First-principles data

CrFe3As4 [Pm, monoclinic] / r2SCAN meta-GGA / elastic constant (C11): 155 GPa / elastic constant (C12): 46.0 GPa / elastic constant (C13): 51.8 GPa / elastic constant (C22): 121 GPa / elastic constant (C23): 32.8 GPa / elastic constant (C33): 139 GPa
Fe2TaS3 [P21/m, monoclinic] / r2SCAN+rVV10 / elastic constant (C11): 44.1 GPa / elastic constant (C12): 21.0 GPa / elastic constant (C13): 35.2 GPa / elastic constant (C22): 110 GPa / elastic constant (C23): 39.5 GPa / elastic constant (C33): 109 GPa
GaSF [P3m1, trigonal] / r2SCAN+rVV10 / elastic constant (C11): 106 GPa / elastic constant (C12): 36.0 GPa / elastic constant (C13): 19.3 GPa / elastic constant (C33): 40.0 GPa / elastic constant (C44): 12.8 GPa / elastic constant (C14): -0.2 GPa
Y6CuAl5 [Cmmm, orthorhombic] / r2SCAN meta-GGA / elastic constant (C11): 137 GPa / elastic constant (C12): 7.3 GPa / elastic constant (C13): 57.3 GPa / elastic constant (C22): 140 GPa / elastic constant (C23): 53.3 GPa / elastic constant (C33): 92.1 GPa
EuEr2S4 [Pnma, orthorhombic] / r2SCAN meta-GGA / elastic constant (C11): 94.0 GPa / elastic constant (C12): 36.1 GPa / elastic constant (C13): 38.5 GPa / elastic constant (C22): 139 GPa / elastic constant (C23): 46.0 GPa / elastic constant (C33): 130 GPa
MgNi11 [C2/m, monoclinic] / r2SCAN meta-GGA / elastic constant (C11): 348 GPa / elastic constant (C12): 126 GPa / elastic constant (C13): 101 GPa / elastic constant (C22): 347 GPa / elastic constant (C23): 102 GPa / elastic constant (C33): 372 GPa
Rb4HfO4 [P-1] / r2SCAN meta-GGA / elastic constant (C24): 4.0 GPa / elastic constant (C25): 4.1 GPa / elastic constant (C26): 2.2 GPa / elastic constant (C34): -5.1 GPa / elastic constant (C35): 0.6 GPa / elastic constant (C36): 3.4 GPa
Ta3Mn4Ga [P4/mmm] / r2SCAN meta-GGA / elastic constant (C11): 325 GPa / elastic constant (C12): 123 GPa / elastic constant (C13): 120 GPa / elastic constant (C33): 229 GPa / elastic constant (C44): 103 GPa / elastic constant (C66): 96.4 GPa
FeS2O6 [P-1] / r2SCAN+U / elastic constant (C44): 15.8 GPa / elastic constant (C55): 13.6 GPa / elastic constant (C66): 13.3 GPa / elastic constant (C14): 0.4 GPa / elastic constant (C15): 6.9 GPa / elastic constant (C16): 1.9 GPa
BiCu2O2(AsO4) [Pnma, orthorhombic] / r2SCAN meta-GGA / elastic constant (C11): 104 GPa / elastic constant (C12): 44.3 GPa / elastic constant (C13): 57.4 GPa / elastic constant (C22): 256 GPa / elastic constant (C23): 61.7 GPa / elastic constant (C33): 84.9 GPa
Tm15S22 [C2/m, monoclinic] / r2SCAN meta-GGA / elastic constant (C46): -6.7 GPa
Ca2RhZn2 [Immm, orthorhombic] / r2SCAN meta-GGA / elastic constant (C11): 116 GPa / elastic constant (C12): 73.8 GPa / elastic constant (C13): 21.2 GPa / elastic constant (C22): 72.6 GPa / elastic constant (C23): 24.0 GPa / elastic constant (C33): 90.6 GPa
Sr2YRh9 [R-3m, rhombohedral] / r2SCAN meta-GGA / elastic constant (C11): 220 GPa / elastic constant (C12): 115 GPa / elastic constant (C13): 91.9 GPa / elastic constant (C33): 248 GPa / elastic constant (C44): 42.4 GPa / elastic constant (C14): 15.1 GPa
La2Ir4Ge3Sb [P-4m2, tetragonal] / r2SCAN meta-GGA / elastic constant (C11): 229 GPa / elastic constant (C12): 109 GPa / elastic constant (C13): 127 GPa / elastic constant (C33): 236 GPa / elastic constant (C44): 68.3 GPa / elastic constant (C66): 62.0 GPa
NaSn2 [C2/m, monoclinic] / r2SCAN meta-GGA / elastic constant (C11): 65.5 GPa / elastic constant (C12): 7.1 GPa / elastic constant (C13): 19.5 GPa / elastic constant (C22): 75.4 GPa / elastic constant (C23): 13.4 GPa / elastic constant (C33): 47.3 GPa
Sc3CrPd12 [P4/mmm, tetragonal] / r2SCAN meta-GGA / elastic constant (C11): 200 GPa / elastic constant (C12): 142 GPa / elastic constant (C13): 138 GPa / elastic constant (C33): 205 GPa / elastic constant (C44): 88.4 GPa / elastic constant (C66): 90.3 GPa
Ba2TaSe2S2 [I4/mmm, tetragonal] / r2SCAN+rVV10 / elastic constant (C11): 145 GPa / elastic constant (C12): 44.7 GPa / elastic constant (C13): 28.9 GPa / elastic constant (C33): 104 GPa / elastic constant (C44): 20.7 GPa / elastic constant (C66): 41.3 GPa
TaNbFe [Ima2] / r2SCAN meta-GGA / elastic constant (C44): 57.0 GPa / elastic constant (C55): 53.6 GPa / elastic constant (C66): 53.1 GPa
ordered La3PTe0.5Se1.5 [C2/m, monoclinic] / r2SCAN+rVV10 / elastic constant (C11): 164 GPa / elastic constant (C12): 23.9 GPa / elastic constant (C13): 29.2 GPa / elastic constant (C22): 124 GPa / elastic constant (C23): 70.4 GPa / elastic constant (C33): 116 GPa
C10H14O5 [P-1, triclinic] / r2SCAN+rVV10 / elastic constant (C45): 0.3 GPa / elastic constant (C46): 1.0 GPa / elastic constant (C56): -2.3 GPa
CuIn2Te4 [C2/m, monoclinic] / r2SCAN+rVV10 / elastic constant (C46): 0.8 GPa
C23H32O6 [P1] / r2SCAN+rVV10 / elastic constant (C24): -12.3 GPa / elastic constant (C25): 0.4 GPa / elastic constant (C26): -1.7 GPa / elastic constant (C34): -9.0 GPa / elastic constant (C35): 0.1 GPa / elastic constant (C36): 0.0 GPa
LaPtAu [C2/m, monoclinic] / r2SCAN meta-GGA / elastic constant (C46): -1.8 GPa
Zr2Ga2Al [Fdd2, orthorhombic] / r2SCAN meta-GGA / elastic constant (C44): 77.6 GPa / elastic constant (C55): 83.6 GPa / elastic constant (C66): 75.5 GPa
FeOF [P21/c, monoclinic] / r2SCAN+U / elastic constant (C46): 19.7 GPa
Ba3IrO6 [C2/m, monoclinic] / r2SCAN meta-GGA (remark: elastically unstable) / elastic constant (C44): 39.8 GPa / elastic constant (C55): 46.8 GPa / elastic constant (C66): 5.2 GPa / elastic constant (C15): 13.3 GPa / elastic constant (C25): -16.3 GPa / elastic constant (C35): -16.7 GPa
LaYPd4Ge2 [P-6m2] / r2SCAN meta-GGA / elastic constant (C11): 185 GPa / elastic constant (C12): 99.7 GPa / elastic constant (C13): 76.0 GPa / elastic constant (C33): 111 GPa / elastic constant (C44): 31.0 GPa
Rb2Ti4O9 [C2/m, monoclinic] / r2SCAN meta-GGA / elastic constant (C44): 61.7 GPa / elastic constant (C55): 42.6 GPa / elastic constant (C66): 24.7 GPa / elastic constant (C15): 6.8 GPa / elastic constant (C25): 5.5 GPa / elastic constant (C35): -29.5 GPa
K2(H6TeO6)(SeO4) [C2/c] / r2SCAN meta-GGA / elastic constant (C11): 52.5 GPa / elastic constant (C12): 14.8 GPa / elastic constant (C13): 22.4 GPa / elastic constant (C22): 41.5 GPa / elastic constant (C23): 20.5 GPa / elastic constant (C33): 33.9 GPa
NASICON-type PbTi4(PO4)6 / r2SCAN meta-GGA / elastic constant (C15): -1.4 GPa
Ti2CoIr [Fm-3m, cubic] / r2SCAN meta-GGA / elastic constant (C11): 293 GPa / elastic constant (C12): 156 GPa / elastic constant (C44): 102 GPa
BaSr2Ga2Si2 [Immm] / r2SCAN meta-GGA / elastic constant (C44): 33.3 GPa / elastic constant (C55): 30.0 GPa / elastic constant (C66): 38.3 GPa